Computed values

Q: What does rev-vdW-DF2 give for Ru(acac)2 adsorbed on Al-terminated RuAl(100) precovered with 7.4 Al per nm² (1.61 nm² cell, acac: acetylacetonate)?
A: The closest Ru(ads)–Al(surf) contact is 2.48 angstrom, the closest C(ads)–Al(surf) contact is 2.00 angstrom, the closest O(ads)–Al(surf) contact is 1.81 angstrom, the longest C-C bond length in the adsorbate is 1.52 angstrom, the longest C-O bond length in the adsorbate is 1.55 angstrom and the longest Ru-C bond length in the adsorbate is 2.25 angstrom.